Calculated properties

Sr$_3$BiO$_5$ (P2$_1$/m)
functional: DFT (r2SCAN)
ρ: 5.91 g cm⁻³
decomposition energy (negative if stable): 41 meV/atom
crystal binding energy relative to isolated atoms: 4.84 eV/atom

MoB (Fm$\bar{3}$m)
functional: DFT (r2SCAN)
formation energy from the elements: -0.25 eV/atom
observed: MoB (phase not stated): formation enthalpy -21 kcal/mol (298 K)

FeAlRh$_2$O$_6$ (Pmma), (301) facet
functional: r²SCAN+U
remark: may be polar
γ$_{surf}$: 1.60 J m-2

Ba$_3$(AsO$_4$)$_2$ (R$\bar{3}$m)
functional: DFT (r2SCAN)
ρ: 5.57 g cm⁻³
decomposition energy (negative if stable): -171 meV/atom
crystal binding energy relative to isolated atoms: 5.18 eV/atom
observed: density 5.6 g/cm³ (trigonal)

Sr$_2$La$_2$NbAs$_5$ (P2$_1$/m), no spin
functional: DFT (r2SCAN)
formation energy from the elements: -1.32 eV/atom

VCr$_3$Al$_2$ (P$\bar{3}$m1)
functional: DFT (r2SCAN)
ρ: 5.17 g cm⁻³
decomposition energy (negative if stable): 6 meV/atom
crystal binding energy relative to isolated atoms: 3.90 eV/atom
DOS(E$_F$): 0.29 per eV per atom

Nd2TiVO6 (P21/c)
functional: DFT (r2SCAN)
ρ: 6.67 g cm⁻³
decomposition energy (negative if stable): -32 meV/atom

MgVBe$_2$ (P3m1)
functional: DFT (r2SCAN)
remark: the magnetic order is undecided
maximum atomic magnetic moment μ$_{max}$: 1.82 μB
spontaneous magnetization: 0.00 T
magnitude of the spin polarization at the Fermi level: 0.00 %

Ag2Zn3O4 (P1)
functional: DFT (r2SCAN)
theoretical electronic band gap: 0.00 eV

RuSi$_2$O$_6$ (P2$_1$)
functional: DFT (r2SCAN)
theoretical min. direct gap: 0.40 eV

AgGaGe$_2$As$_4$ (I$\bar{4}$)
functional: DFT (r2SCAN)
ρ: 5.49 g cm⁻³
decomposition energy (negative if stable): 58 meV/atom
crystal binding energy relative to isolated atoms: 3.21 eV/atom
DOS(E$_F$): 0.01 per eV per atom

Cr$_2$V$_3$N$_3$ (I4/mmm)
functional: DFT (r2SCAN)
V/N: 9.8 A^3/atom

Sc2MoN4 (Fd-3m)
functional: DFT (r2SCAN)
theoretical min. direct gap: 1.00 eV

V$_2$AlAs$_3$ (P6$_3$/mmc)
functional: r²SCAN+rVV10
maximum atomic magnetic moment μ$_{max}$: 1.70 μB
spontaneous magnetization: 0.00 T
magnitude of the spin polarization at the Fermi level: 0.00 %
energy by which FM order is favored over the best competing order: -112 meV per magnetic atom

Y$_2$RuO$_5$(O$_2$) (P$\bar{1}$)
functional: r²SCAN+rVV10
magnetization M: 0.00 Bohr magnetons per atom

spinel CuTi$_2$S$_4$, double counting: fixed, kelvin: 600
functional: PBEsol+DMFT at 600 K with a fixed double counting
magnetic-ion PDOS normalized to the total DOS at the poorer DMFT gap edge (0 when the gap is absent or determined by a wide band): 0.00 %